Computed values

LaCuSnS3 [Ama2, orthorhombic], lattice fixed to that of YCuSnS3 by PBEsol → mean distance to the nearest neighbour 2.479 Å, mean distance from the La site to its 6 nearest neighbours 2.789 Å